Pb7SeTe6 (space group I4/mmm, No. 139), neutral vacant Pb site (site 3 of 4), 28-atom supercell, elemental reference states
functional: HSE06 hybrid DFT
remark: doubtful: it includes the strain energy of another functional's geometry
ΔEf: 1.7 eV

Ni12P5 (space group P-1, No. 2), neutral native P interstitial, 34-atom cell, P-rich growth conditions
functional: mBEEF
remark: doubtful: it includes the strain energy of another functional's geometry
ΔEf: 2.2 eV

ZnAgAu6Sr2 (space group C2/m, No. 12), neutral vacant Sr site, 30-atom supercell, elemental reference states
functional: r2SCAN meta-GGA
ΔEf: 3.4 eV

hexagonal close-packed Rh, neutral native Rh interstitial, 36-atom supercell, elemental reference states
functional: MEAM (force field)
ΔEf: 11.7 eV

AlGaN2 (space group P4/nmm, No. 129), neutral interstitial H atom, 32-atom supercell, elemental reference states
functional: PBEsol+D3(BJ)
remark: doubtful: it includes the strain energy of another functional's geometry
ΔEf: 2.9 eV

GaZn3Pt4Sr2 (space group P-4m2, No. 115), neutral Pt-on-Zn antisite (5-fold site), 30-atom supercell, elemental reference states
functional: r2SCAN+SOC
remark: doubtful: it includes the strain energy of another functional's geometry
ΔEf: 0.6 eV

SnGe14C (space group P3m1), neutral Ge vacancy (site 13 of 14), 48-atom cell, from the pure elements
functional: HSE06 hybrid DFT
remark: doubtful: it includes the strain energy of another functional's geometry
ΔEf: 1.5 eV

Na3BrI2 (space group Immm, No. 71), neutral vacant Na site (site 2 of 2), 30-atom supercell, elemental reference states
functional: DFT-LDA
remark: doubtful: it includes the strain energy of another functional's geometry
ΔEf: 4.0 eV

Ag2Au6Ge (space group Cmmm, No. 65), neutral Ag-on-Au antisite (next to 2 Ag, 7 Au and 2 Ge), 27-atom supercell, elemental reference states
functional: optB88-vdW
remark: doubtful: it includes the strain energy of another functional's geometry
ΔEf: 0.0 eV

Zn3CdS3Se (space group P3m1, No. 156), neutral vacant Cd site, 32-atom supercell, elemental reference states
functional: r2SCAN meta-GGA
ΔEf: 3.9 eV

Al2In4As5Sb (space group P3m1, No. 156), neutral In-on-As antisite (site 1 of 5), 36-atom supercell, elemental reference states
functional: vdW-DF2
remark: doubtful: it includes the strain energy of another functional's geometry
ΔEf: 2.8 eV

Mo2P3As (space group Cm, No. 8), neutral As-on-P antisite (next to 1 As and 4 Mo), 36-atom supercell, elemental reference states
functional: DFT (PBEsol)
ΔEf: 0.8 eV